First-principles data

harmonic transition-state theory on RPBE//rev-vdW-DF2 predicts that the reaction Mo((CH3)3CN)2(N(CH3)2)2* → Mo(CH3C(CH2)(CH3)N)((CH3)3CN)(N(CH3)2)2* + H* on Mo(110) precovered with 3.4 N(CH3)2 per nm² (1.75 nm² cell) (remark: the layer rearranges into a higher form than its reference, and a lower one may exist; may be too fast, as any rise to the separated fragments isn't counted; the reactant is unbound in this method, so this means little) has a log10 k<sub>f</sub>(200 °C) in s⁻¹ of -51.1, a log10 k<sub>f</sub>(300 °C) in s⁻¹ of -41.3 and a log10 k<sub>f</sub>(400 °C) in s⁻¹ of -34.5. r2SCAN molecular dynamics gives the recoil ejection of SiH from the surface of α-cristobalite SiO2(101) with 4.9 Si-H per nm² (kick along the outward normal to the group SiH as a whole, which has 3 Si-O bonds to the surface and whose Si lies 1.35 Å below the highest atom, 1.63 nm² cell at 0 K, one trajectory after a recoil of 23.13 eV) a sphere-integrated magnetic moment on the SiH fragment after 4.42 fs of 0.00 Bohr magnetons, a sphere-integrated magnetic moment on the SiH fragment after 9.01 fs of 0.00 Bohr magnetons, a sphere-integrated magnetic moment on the SiH fragment after 14.61 fs of 0.27 Bohr magnetons, a sphere-integrated magnetic moment on the SiH fragment after 21.82 fs of 0.16 Bohr magnetons, a sphere-integrated magnetic moment on the SiH fragment after 30.76 fs of 0.00 Bohr magnetons and a sphere-integrated magnetic moment on the SiH fragment after 42.21 fs of 0.00 Bohr magnetons. r²SCAN predicts that a single interstitial Zn atom in a-Si<sub>4</sub>O<sub>5</sub>N<sub>2</sub> (charge +1, mean over cells' lowest sites) (remark: this method missed its lab check; a learned potential made the glass; charge or spin leaves the guest in some cells) has a minimum interatomic distance to Zn of 1.88 angstrom. HSE06 on r2SCAN geometries predicts that a Ga atom (bonded to 4 O; 3.90 Å from the defect) (the higher in coupling of 2 such) at an O vacancy holding one H (charge -1; as H on metal; the missing O was bonded to 3 Ga; nearest metals Ga at 1.5 Å, Ga at 1.6 Å, Ga at 2.1 Å, Ga at 2.7 Å and Ga at 3.4 Å) in amorphous indium gallium zinc oxide with an atomic ratio of In:Ga:Zn = 1:4:1 (remark: such values missed their lab check; a learned potential made the glass; metals trap two of the electrons, and in HSE06 such forms are almost never as stable as charge +1) has a ⁷¹Ga quadrupolar coupling constant C_Q of 23.6 MHz. r2SCAN-D4//ωB97X-D3(BJ) gives the dissociation of SiF<sub>4</sub> into SiF<sub>3</sub> and F in the gas phase (remark: not checked against measurements) a BDE(0 K) of 6.84 eV. ωB97M-V//ωB97X-D3(BJ) predicts that gaseous HfCp2F (name: bis(cyclopentadienyl)fluorohafnium) has a Hf 5d contribution to the orbital from which the electron is removed in vertical ionisation of 68 %, a Hf 6s contribution to the orbital from which the electron is removed in vertical ionisation of 16 %, a C 2p contribution to the orbital from which the electron is removed in vertical ionisation of 11 %, a portion of the vertically ionised orbital falling outside the shells occupied in the free atoms of 4 % and an RMS radius of the orbital vacated by vertical ionization of 1.8 angstrom. rev-vdW-DF2//r2SCAN+rVV10 gives tricarbonyl(trimethylenemethane)ruthenium adsorbed on a full inhibitor layer of aniline (bound by aniline → C6H6N* + ½ H2; 4.5 per nm²), less one molecule per cell, on TiN(100) (clean surface) (1.78 nm² cell) (remark: not checked against measurements) a non-dissociative adsorption energy (negative if bound) of -0.15 eV. r²SCAN predicts that a Ga atom (bonded to 4 O; 3.51 Å from the defect) at an O vacancy (charge +2; the missing O was bonded to 2 In and 1 Zn; nearest metals In at 2.2 Å, Zn at 2.5 Å, Ga at 2.9 Å, In at 3.4 Å and Zn at 3.5 Å) in amorphous InGaZnO4 (cooled at 3 K/ps) (remark: not checked against measurements; a learned potential made the glass; without the cell's charged background, about 0.2 eV higher per unit of positive charge; with the core hole its sign may differ) has an initial-state ΔBE(Ga 1s) vs. the Ga mean in the defect-free film of 0.06 eV and a ΔE<sub>B</sub>(Ga 1s, initial state) with respect to the same site in the defect-free cell of 0.21 eV. PBEsol ΔSCF on r2SCAN+rVV10 geometries predicts that a surface Al atom (bonded to F and 3 O; 1.6 Å below the adsorbate-free surface's top heavy atom) beside intact adsorbed HF on a-Al<sub>2</sub>O<sub>3</sub> (7.2 F/nm²) (coverage 0.90 per nm²) (remark: its lab check passed, but had no case like this; one small patch, and a learned potential made the glass; the surface is metastable, as it has a lower form; its calibration, in a metal, may not carry over; at best metastable, as a reacted form is lower; a bond of the surface opens) has an E<sub>B</sub>(Al 2p3/2) (adsorbate-free surface E<sub>vac</sub> = 0, calibrated to one experimental line) of 80.80 eV. ωB97X-D3(BJ) predicts that the gas-phase protolysis Mo(CH2CHCH2)Cp(CO)2 + HCl → MoCpCl(CO)2 + CH3CHCH2 has a Mo-Cl bond length in the first product (bond formed by the reaction) of 2.31 angstrom, a Mayer bond order between the newly bonded Mo and Cl atoms in the first product of 0.99, a Hirshfeld partial charge on the Mo atom of the first product of 0.41 e, a length of the newly formed H–C bond in the second product of 1.10 angstrom and a Mayer bond order (MBO) of the newly formed H–C bond in the second product of 0.96. GGA-PBEsol gives Mo-substituted HfO<sub>2</sub> in the non-polar orthorhombic Pbcn structure with 6.25% dopant and 3.12% compensating vacancies, both on the cation sublattice (stress-free, one quasi-random Hf29Mo2O64 cell) (remark: not checked against measurements) an energy referenced to the polar Pca21 structure of 43.4 meV per formula unit. HSE06 on r2SCAN geometries gives an O atom (bonded to 2 In and 2 Zn; 3.48 Å from the defect) at an O vacancy holding one H (charge +1; as H on metal; the missing O was bonded to 3 In and 1 Zn; nearest metals In at 2.0 Å, In at 2.2 Å, Zn at 2.2 Å, In at 2.7 Å and In at 3.5 Å) in amorphous In-Ga-Zn oxide (In:Ga:Zn = 5:1:3) (remark: such values missed their lab check; a learned potential made the glass; the sign means little, as η is near 1) an electric quadrupole coupling constant C_Q of the O-17 nucleus of 3.55 MHz. rev-vdW-DF2 gives Mo(CO)3 surface species on a Mo5Si3(110) slab with silicon termination (remark: this method missed its lab check) a formation energy referenced to solid Mo and gas-phase CH<sub>4</sub>, H<sub>2</sub>O and H<sub>2</sub> of 4.24 eV. r2SCAN ΔSCF on r2SCAN+rVV10 geometries predicts that a B atom (in BCl2; bonded to 2 Cl, and to N of the surface) of reacted BCl3 (split into BCl2 (on Al and N) and Cl (on Al)) on bare AlN(10-10) (coverage 1.08 per nm²) (remark: its lab check passed, but had no case like this; other products may be lower; less sure, as electrons probably drifted into a level that the hole pulls down) has an E<sub>B</sub>(B 1s) (adsorbate-free surface E<sub>vac</sub> = 0, calibrated to one experimental line) of 198.06 eV. transition-state theory with Eckart tunneling on CCSD(T)//ωB97X-D3(BJ) gives the abstraction reaction In(CH<sub>3</sub>)<sub>3</sub> + H → In(CH<sub>2</sub>)(CH<sub>3</sub>)<sub>2</sub> + H<sub>2</sub> in the gas phase (remark: this method's rates of abstraction were about tenfold off measurements; its basis overbinds saddles with such heavy atoms, so the barrier is probably too low) a decadic logarithm of the reaction rate constant in cm³ per molecule per second at 100 °C in the high-pressure limit of -14.9, a decadic logarithm of the reaction rate constant in cm³ per molecule per second at 200 °C in the high-pressure limit of -14.0, a decadic logarithm of the reaction rate constant in cm³ per molecule per second at 300 °C in the high-pressure limit of -13.4 and a decadic logarithm of the reaction rate constant in cm³ per molecule per second at 400 °C in the high-pressure limit of -12.9. r2SCAN+rVV10 gives rutile TiO2 ((111) film strained 50% of the way to the lattice of RhO2, space group C2/m) (remark: not checked against measurements; its symmetry isn't settled) an oxygen character of the valence-band-edge states of 0.98 and a titanium character of the conduction-band-edge states of 0.97.